Computed values

1. NbTi2AlB in P4/mmm: PET-MAD-S 1.6 (machine-learned potential) bulk modulus 147 GPa
2. Ga3AgAs2Se2 in No. 115: r2SCAN bulk modulus 64 GPa
3. CSi9 in No. 44: PET-OMAD-S (machine-learned potential) bulk modulus 99 GPa
4. distrontium copper trioxide (Sr2CuO3) in No. 71: PBEsol bulk modulus 108 GPa
5. AlRbSi in No. 187: PBEsol bulk modulus 33 GPa
6. Cd4SSe2Te in No. 121: PET-MAD-S 1.6+D3(BJ) (machine-learned potential) bulk modulus 50 GPa
7. Be3MgO4 in No. 8: PET-OMAD-S (machine-learned potential) bulk modulus 175 GPa
8. Hg4SSeTe2 in P3m1: PET-MAD-S 1.6 (machine-learned potential) bulk modulus 42 GPa
9. ZnC4H4S4 in C2: PBEsol bulk modulus 19 GPa
10. AlMoNb in No. 74: PET-OMat-S (machine-learned potential) bulk modulus 175 GPa
11. Nb3W2Mo in Amm2: PBEsol bulk modulus 245 GPa
12. TaTi2YO8 in No. 119: PBEsol bulk modulus 196 GPa
13. SnZrHfSe6 in No. 149: PET-OMat-S+D3(BJ) (machine-learned potential) bulk modulus 38 GPa
14. BaHgAsH in P4/nmm: PBEsol bulk modulus 41 GPa
15. Hg3STe2 in No. 36: Stillinger-Weber (force field) bulk modulus 48 GPa
16. SrCsCO3F in No. 187: SevenNet-0 (machine-learned potential) bulk modulus 42 GPa